* amorphous InGaZnO$_{4}$ with a low mass density of 4.75 g cm⁻³, O atom (neighbours Zn at 1.97 Å (which has 4 O), In at 2.06 Å (4 O), In at 2.10 Å (5 O); 2.63 Å from the defect) at an O vacancy (charge +1; the missing O was bonded to 3 In; nearest metals In at 2.1 Å, In at 2.3 Å, In at 2.5 Å, Ga at 3.2 Å and Zn at 3.6 Å): HSE06 on r²SCAN geometries (remark: a learned potential made the glass; it may ionize in a larger cell; this form is never the stable one in HSE06) s-projected atomic spin population (PAW sphere) 0.014 electrons, p-electron spin moment of the atom within its PAW sphere 0.034 electrons
* reaction Ni(EtCp)2(g) + 2 SiH3N(CH3)2(g) → NiSi2(s) + 2 cyclo[C(CCH2)CHCHCHCH](g) + 2 CH3NCH2(g) + 7 H2(g): r²SCAN+rVV10//rev-vdW-DF2 (remark: this method missed its lab check, putting depositions too far uphill) electronic contribution to the reaction energy 8.04 eV, reaction free energy ΔG(T = 200 °C, p$_{i}$ = 1 bar for each gas) 1.88 eV, reaction free energy ΔG(T = 300 °C, p$_{i}$ = 1 bar for each gas) 0.85 eV, reaction free energy ΔG(T = 400 °C, p$_{i}$ = 1 bar for each gas) -0.19 eV
* polar o-HfO$_{2}$ with 6.25% of the cations replaced by Gd and 1.56% of the O sites left vacant as compensation, 0 GPa, Hf$_{30}$Gd$_{2}$O$_{63}$ quasirandom supercell, single configuration, single domain, 1-axis on the long axis, 3-axis on the polarization vector as defined from cubic fluorite: DFT (LDA) (remark: not checked against measurements) C$_{44}$ 90 GPa, C$_{55}$ 88 GPa, C$_{66}$ 126 GPa
* cubic Mo$_{3}$Al intermetallic in Pm$\bar{3}$n, randomly placed interstitial O atoms, concentration of 6.2 per 100 host sites: LDA on PBEsol geometries g(E$_{F}$), electronic density of states per atom at the Fermi level 0.50 states/(eV atom)